DFT results

Crystal & Space group & Case & Functional & Remark & E_vac − E_F [eV] \\
\hline
Ba2Au (110) surface & No. 227 & 11.6 Å slab & DFT-PBEsol & - & 2.48 \\
Ta3Te2 & No. 139 & two-dimensional crystal, layer count 2 & DFT (LDA) & doubtful & 3.92 \\
Y2CuAl3 (11-20) surface & No. 156 & 8.9 Å slab & DFT-r2SCAN & - & 3.90 \\
Ti4AuZn (110) surface & No. 123 & 8.5 Å slab & DFT-PBEsol & - & 4.23 \\